PET-OMat-S (machine-learned potential) run on HfTa3WC5 in I4mm finished: formation energy from the elements = -0.53 eV per atom
r2SCAN run on Sr2Pd3 in Cmce finished: formation energy from the elements = -0.65 eV per atom